DFT results

formula; system; theory; remark; bond length averaged over the stretching bonds [angstrom]; Cartesian spring constant between the bonded atoms along the internuclear axis [eV/Å²]; share of the assigned vibration in the band [%]
α-cristobalite SiO2(101) with 4.9 single silanols per nm²; band of the Si-O stretch of OH bonded to Si (2 modes per cell) at the reacting site after the step Hf-O-H* + GaMe3 → Hf-O-GaMe2* + CH4 (earlier: HfCl4 binds at O-H and loses Cl as HCl, then H2O replaces the grafted group's Cl with OH, releasing HCl (three times)), 1.6 nm² cell; r²SCAN+rVV10; the product may have lower forms; 1.614; 28.1; 73